First-principles data

low-density amorphous InGaZnO$_{4}$ (4.75 g/cm³), In atom (with a share of the trapped electrons; neighbours O at 2.17 and 2.22 Å; nearest metal Zn at 3.21 Å; 3.54 Å from the defect) at interstitial H (charge -1; as a hydroxyl; nearest metals Ga at 2.4 Å, Ga at 2.5 Å, Zn at 2.5 Å, Zn at 3.2 Å and In at 3.4 Å) | HSE06 ΔSCF on r2SCAN geometries (remark: not checked against measurements; a learned potential made the glass; metals trap two of the electrons, and in HSE06 such forms are almost never as stable as charge +1; includes a lasting rearrangement of the glass; without the cell's charged background, about 0.2 eV higher per unit of positive charge) | In 3d chemical shift in binding energy, referenced to the average of all In sites in the defect-free film -0.63 eV